DFT results

## InCuFe2S4 (space group I-42m), -0.75% biaxial strain parallel to (001)
PBEsol results
lattice parameter along the a axis: 5.284 angstrom
c-axis length: 10.70 angstrom
D_calc: 4.649 g/cm³
average nearest-neighbor distance ⟨d_NN⟩: 2.267 angstrom
shortest Cu–X distance (X in the first shell): 2.262 angstrom
maximum first-shell Cu–neighbour separation r_max: 2.262 angstrom

## Ca2ScAgS4 (space group P2/m), uniaxially strained by +1.2% along [100]
HSE06 results
maximum first-shell Ca–neighbour separation r_max: 2.936 angstrom
mean transverse strain ε_trans: -0.322 %

## B20 RuGe, uniaxially strained by +1.5% along [001]
PBEsol results
atomic volume: 14 A^3/atom

## C10H8Cl2CuI2N2 (space group P-1)
HSE06+D3(BJ) results
remark: doubtful: it includes the strain energy of another functional's geometry
formation energy per atom: -0.1 eV per atom

## VMo6Cr (space group Cmmm)
PBEsol results
bulk modulus B_0: 270 GPa

## GeC (space group P3m1), under an applied pressure of 2 GPa
r2SCAN results
atomic volume: 12 A^3/atom

## AgNbN2 (space group R-3m)
PBEsol results
remark: doubtful
conduction-band effective mass: 0.37 m_e

## rocksalt GaP (space group Fm-3m)
PET-MAD-S 1.6 (machine-learned potential) results
bulk modulus B_0: 98 GPa
experiment: GaP (F-43m): bulk modulus 89.3 GPa

## Nb6Re (space group R-3)
MS2 results
calculated bandgap: 0.0 eV

## Mg2LaTaO6 (space group R-3)
PBEsol results
atomic volume: 13 A^3/atom

## ZrPt6Ag (space group P4/mmm)
EAM (force field) results
min. optical phonon freq. at Γ (imag. as negative): 57.08 cm^-1

## Ag4Fe2Sn2Se7S (space group Pm), under an applied pressure of 4 GPa
r2SCAN results
net magnetization: 0.0 μ_B/atom